{"compound": "hydroxylated bixbyite In₂O₃(111) at a bridging-OH density of 3.4 nm⁻²", "system": "reaction O-InMe2* + N2O → O-InMe(OMe)* + N2 (oxidant's insertion; following O-H* + InMe3 → O-InMe2* + CH4; the grafted In is bonded to one O and one OH of the surface), simulation cell of area 1.78 nm²", "method": "transition-state theory on HSE06-D3(BJ)//r2SCAN+rVV10", "remark": "not checked against measurements", "log_10 k(300 °C) for barrier crossing by the adsorbed reactant (k in s⁻¹)": -7.4, "log_10 k(400 °C) for barrier crossing by the adsorbed reactant (k in s⁻¹)": -4.3}
{"compound": "low-cristobalite SiO₂(101) carrying 4.9 single silanol (≡Si–OH) sites per nm²", "system": "etch step (*NH)(*O)2SiF + HF(g) + H2O(g) → (*NH)(*O)SiF2 + *OH + H2O(g) (HF breaking the Si-O back bond, with H2O as the proton's relay; NH in place of one of the site's O neighbours), in-plane cell area of 1.63 nm²", "method": "transition-state theory on r2SCAN+rVV10", "remark": "this method missed its lab check on barriers; the products lie above the transition state", "log10 of the forward rate constant (s⁻¹) at 25 °C, starting from the adsorbed reactant": -10.5, "log10 of the forward rate constant (s⁻¹) at 250 °C, starting from the adsorbed reactant": -1.1, "log10 of the forward rate constant (s⁻¹) at 600 °C, starting from the adsorbed reactant": 3.9}
{"compound": "OH- and H-covered AlN(101̄0), each outermost Al bearing one OH and each outermost N one H", "system": "reaction O-H* + Si2Cl6 → O-Si(SiCl3)Cl2* + HCl (first ligand exchange; SiCl3 = trichlorosilyl), surface supercell of 0.93 nm²", "method": "transition-state theory on r2SCAN+rVV10", "remark": "this method missed its lab check on barriers; a barrierless path may exist; a lower path may exist", "base-10 logarithm of the rate constant (s⁻¹) at 300 °C, with the adsorbed state as the initial state": 8.2, "base-10 logarithm of the rate constant (s⁻¹) at 400 °C, with the adsorbed state as the initial state": 8.8}
{"compound": "hydroxylated hexagonal La₂O₃(0001) (10.0 OH nm⁻²)", "system": "reaction OH* + N2H4 → NHNH2* + H2O (surface group's replacement), surface supercell of 1.20 nm²", "method": "transition-state theory on ωB97M-V//r2SCAN+rVV10", "remark": "not checked against measurements; the barrier may be largely the molecule's release from another site; the products lie above the transition state; the saddle may be that of another motion", "base-10 logarithm of the rate constant (s⁻¹) at 300 °C, with the adsorbed state as the initial state": 1.2, "base-10 logarithm of the rate constant (s⁻¹) at 400 °C, with the adsorbed state as the initial state": 2.9}